* cadmium selenide, (10-10) thin film, about 11 Å thick, with Te for the outermost Se: PBEsol CBM depth below vacuum 4.35 eV
* LaAuS2 in Pmma, neutral gold vacancy (V(Au)), 32-atom cell, from the pure elements: r2SCAN+D4 (remark: doubtful: it includes the strain energy of another functional's geometry) E_f 1.22 eV
* TaNbW4 in P-3m1, (11-20) surface, 4.5 Å film: PBEsol specific surface energy 3.21 J/m²
* Sc3Ni8In in P3m1: HSE06 ΔE_f -0.39 eV atom⁻¹
* FeCoPd2Mn2Ni2 in P2/m: PBEsol (remark: doubtful) ρ_calc 9.678 g cm⁻³, ⟨d_NN⟩ 2.475 Å, cell parameter a 4.453 Å, lattice parameter b 2.594 Å, cell parameter along the c axis 16.55 Å, lattice parameter β (conventional cell) 95.03 °
* YGa3Al2 in P-3m1, (10-10) surface, 7.8 Å film: r2SCAN+SOC (remark: doubtful: it includes the strain energy of another functional's geometry) specific surface energy 0.93 J/m²
* CoAsS in Pca21: HSEsol calculated smallest direct gap 2.149 eV
* La3GaO in C2/m, neutral oxygen vacancy (V(O)), 30-atom cell: BEEF-vdW density of states N(E) averaged over approximately E_F ± 0.4 eV 1.077 states/eV per atom
* TiV5 in Cmmm, (100) face, 6.5 Å film: optB88-vdW density of states N(E) averaged over approximately E_F ± 0.2 eV 1.694 states/eV per atom
* CoAu2Cu3Sn6 in P3m1, zinc at the copper position (Zn(Cu)) (next to 1 Co, 1 Cu and 6 Sn), 1 in 9: HSE06 (remark: doubtful: it includes the strain energy of another functional's geometry) substitution energy -0.02 eV
* Hf2ZrC2N in P3m1, (11-20) face, 6.5 Å film: HSE06 (remark: doubtful: it includes the strain energy of another functional's geometry) specific surface energy 3.52 J/m²
* SrIr2CuGa4 in R-3m: PBEsol ΔE_f -0.38 eV atom⁻¹
* potassium hydrosulfide in R3m, (11-20) face, 4.9 Å film: r2SCAN+rVV10 ionisation energy 5.22 eV
* LaCoSb2 in P4/nmm: r2SCAN+rVV10 density of states N(E) averaged over approximately E_F ± 0.2 eV 0.487 states/eV per atom, spin polarization ratio near the Fermi energy -26.04 %, maximum spin magnetic moment on a single atom 1.354 μ_B
* CdZnSSe in Pmm2, neutral sulfur vacancy (V(S)) (site 1 of 3), 24-atom cell, from the pure elements: PBEsol E_f 2.86 eV
* Mn3Co4Al in I4/mmm, Zn substituting for Al, 1 in 4: PBEsol density of states N(E) averaged over approximately E_F ± 0.4 eV 0.720 states/eV per atom, spin polarization ratio near the Fermi energy 73.56 %, total magnetization of the cell 47.03 μ_B, maximum spin magnetic moment on a single atom 2.816 μ_B
* NbWS3Se in Pm: rVV10 density of states N(E) averaged over approximately E_F ± 0.4 eV 0.481 states/eV per atom
* In8N2As4BiSb in Cm: PBEsol average volume per atom 26.4 A^3/atom
* Au2CuSn4 in C2/m, (110) face, 11.6 Å film: GAM (remark: doubtful: it includes the strain energy of another functional's geometry) specific surface energy 0.35 J/m²
* Mn2Si3Ge in Amm2: r2SCAN ΔE_f -0.05 eV atom⁻¹
* TaNiGa in P-62m: HISS calculated electronic band gap 0.00 eV
* CaPdIn2, (001) thin film, about 8 Å thick, with Sn for the outermost In: vdW-DF-cx work function 4.29 eV
* MnCo4Ni4 in I4/mmm, (100) face, 3.7 Å film: PBEsol (remark: doubtful) net magnetic moment μ 1.45 μB per atom
* V5Se2S2 in C2/m: PBEsol+DMFT largest long-lived d-shell local moment in the paramagnetic state 0.313 μ_B, maximum instantaneous local moment of a d shell 1.901 μ_B, mass enhancement factor 1.359